DFT results

Formula; Symmetry; System; Theory; Remark; Result
Sc2NiBi2; R3m; -; HSE06+D3; -; calculated band gap 0.00 eV
NbAsO5; P-1, #2; -; r²SCAN; -; volume 10.6 Å³ per atom
Zn3N2; Ia-3, #206; -; HSE06 with spin-orbit coupling where it matters, at 300 K; -; density-of-states mass of the holes in HSE06 2.18 mₑ
VCoB3(010) surface; Cmcm, #63; treated as non-magnetic; r²SCAN; -; work function 5.08 eV
Ba3TiO5(101) surface; P4/ncc, #130; -; r2SCAN+U; -; surface energy 0.65 J/m²
Hf15N16; R-3m, #166; -; r2SCAN+rVV10, for its lowest face; -; "surface energy 0.34 J/m²; work function 6.17 eV"
CaN4; I41/amd; -; PBEsol; -; "shear modulus 15 GPa; Young's modulus 39 GPa"
La3GaN(011) surface; Cmcm, #63; -; r²SCAN; -; surface energy 0.77 J/m²
SrNd2O4; Pnma, #62; -; r²SCAN; -; volume 15.9 Å³ per atom
Be4BPS4; R3m; -; HSEsol; -; calculated band gap 3.31 eV
SiI2; P63/m; (21-30) surface; r2SCAN+rVV10; -; surface energy 0.20 J/m²
BaPd4Al2Si2; P4/mmm; -; r²SCAN; -; volume 17.3 Å³ per atom
Sc3InO6(111) surface; Ia-3, #206; slab: large; the study of adsorption in HSE06 (starting from r2SCAN's structures); -; adsorption energy of O by HSE06 2.95 eV
Be8Hf9N18; Cm; -; r²SCAN; -; "density 8.32 g/cm³; energy above competing phases 246 meV/atom; cohesive energy 6.31 eV/atom; states at Fermi level 0.24 per eV per atom"
CoIrB4(110) surface; Pmm2, #25; -; r²SCAN; -; work function 4.86 eV
Li4MgGa2SnO8; P43212; -; r²SCAN; -; bulk modulus 131 GPa
CaInSn2N2; P-3m1, #164; -; r2SCAN+rVV10; -; volume 18.5 Å³ per atom
Hg2CdTeSeS; Cc; -; HSE06; -; calculated band gap 0.44 eV
V4ZnSb2; I4/mcm, #140; -; r2SCAN+rVV10; -; bulk modulus 91 GPa
TaNiAl; Imma; -; r²SCAN; the magnetic order is undecided; "largest atomic moment 0.15 μB; magnetisation 0.09 T; size of the spin polarisation at Fermi level 11 %; lead of parallel spins over the best other order 2 meV per magnetic atom"
MnBe; Pm-3m; -; r²SCAN; -; volume 10.1 Å³ per atom
YAl3Te6; P2/m, #10; -; r2SCAN+rVV10; -; "density 4.69 g/cm³; energy above competing phases 90 meV/atom; cohesive energy 3.79 eV/atom"
Na2Rh4SiAs3; P-4m2, #115; treated as non-magnetic; r²SCAN; -; volume 17.1 Å³ per atom
Ca2ZrSnN4; P2/c; (121) surface; r2SCAN+D3; -; surface energy 1.22 J/m²
In3Ta2S4; R-3m, #166; -; vdW-DF3-opt2; -; "density 7.16 g/cm³; energy above competing phases 1 meV/atom; states at Fermi level 0.33 per eV per atom"
HgBeF4; I41/amd, #141; -; r²SCAN; -; electronic permittivity by r2SCAN 2.49
Pt3PbSn5; Imm2; interstitial H; r²SCAN; -; "binding energy of one added H atom -0.79 eV; volume that one added H atom takes up 9.3 Å³; change of the cell's net moment with one H atom added 0.00 μB"
Ti2CoAl3; P4/mmm; (102) surface; r²SCAN; -; work function 4.32 eV
GdGaO3; Pnma; -; HSE06; -; "calculated least direct gap 5.73 eV; calculated band gap with spin-orbit coupling 5.71 eV"
Ga3AlN4; Amm2, #38; -; a search for surface states (r2SCAN); a learned potential puts a cut that couldn't be used 1.03 J/m² lower; "calculated reach of filled surface states into the gap 0.12 eV; calculated reach of empty surface states into the gap 0.39 eV"
GeSbO3(AsO4); P-1; -; r2SCAN+rVV10; -; bulk modulus 64 GPa
Ba6AsH6I3; R-3m; -; r²SCAN; -; formation energy -1.22 eV per atom